| compound | space group | case | theory | remark | result |
|---|---|---|---|---|---|
| elemental rhodium (Rh) | Fm-3m | cleavage along a (111) plane doped with W at Rh sites, W coverage 4.0 atoms nm⁻² or 1 per 4 primitive 1×1 cells of the plane, no net cell charge, cut through a 2.19 Å interlayer gap, W embedded in the bulk before separation | r2SCAN meta-GGA | r2SCAN probably overstates the clean faces' magnetism | Bader charge on W 1.14 e; closest W-Rh contact 2.671 Å; expansion perpendicular to the sheet 0.06 Å |
| W(110) with half a monolayer of O adsorbed at three-fold hollows in a (2×1) pattern | - | surface W atom (bonded to O and 10 W, and to 2 O of the adsorbate; 1.1 Å below the adsorbate-free surface's top heavy atom) beside reacted RuO4 (split into O2Ru (on W) and 2 × O (on W)), at a coverage of 0.88/nm² | r²SCAN on r²SCAN+rVV10 geometries | other products may be lower | W Bader charge (ground state) 1.00 e; Bader charge of W with the core hole (hole charge included) 0.45 e |